Computed values

rev-vdW-DF2 run on bond scission of adsorbed BHCl that gives BCl* and H* on molybdenum (321) (remark: this method missed its lab check) finished: reaction barrier measured from the adsorbed reactant = 0.30 eV
RPBE//rev-vdW-DF2 run on dissociation step *CCHCO → *CHC + *CO on the (0001) facet of Ru finished: reaction barrier measured from the adsorbed reactant = 0.89 eV
r²SCAN+rVV10//rev-vdW-DF2 run on bond scission of adsorbed AlF₃ that gives AlF₂* and F* on rhodium (111) (remark: the same calculation in rev-vdW-DF2 missed its lab check; the slab's lower magnetic state isn't used) finished: reaction barrier measured from the adsorbed reactant = 1.20 eV, transition-state level on the energy profile, with the gas-phase reactant as zero = -0.49 eV
optB88-vdW//rev-vdW-DF2 run on cyclo[CCCH(O)CHCHCH]* → CHCHCHCCCHO* on Ir(211) (remark: the same calculation in rev-vdW-DF2 missed its lab check) finished: reaction barrier measured from the adsorbed reactant = 0.83 eV